Calculated properties

Q: What does r2SCAN+rVV10 give for a Pca2_1 Hf0.5Zr0.5O2 (111) slab in vacuum (5 cation layers) (polar axis c, Hf and Zr in alternate planes, with 2 × (O replaced by 2 F) on each face per 45 Å² cell) (remark: the same calculation in HSE06 missed its lab check; the k-mesh can miss a band edge)?
A: The ionisation energy I from bulk E_v at the surface with positive bound charge is 6.58 eV and the IE from the bulk valence band edge (P⁻ face) is 9.74 eV.

Task: estimate the r2SCAN+rVV10 result for an M-phase (P21/c) ZrO2 (-111) film with 5 layers of metal ions and vacuum on both sides (with 5 H2O taken up on each face per 44 Å² cell) (remark: the same calculation in HSE06 missed its lab check; some molecules are loosely bound and turn easily; sensitive to the arrangement of H; the k-mesh can miss a band edge).
Answer: mean bulk-based ionization potential (IP) of the top and bottom surfaces 5.76 eV

Task: estimate the one-shot HSE06 on r2SCAN+rVV10 orbitals and geometries result for a T-phase (P42/nmc) HfO2 (100) film with 8 layers of metal ions and vacuum on both sides (indexed on a 3.6 × 3.6 × 5.2 Å cell, with 3 × (O added as a peroxide) on each face per 37 Å² cell) (remark: this method missed its lab check; it may have no barrier to the lower form; only metastable; the k-mesh can miss a band edge).
Answer: depth of the bulk valence band maximum below the higher of the two surface vacuum levels 9.76 eV and ionisation energy from the bulk band edge (face with the lower vacuum level) 9.36 eV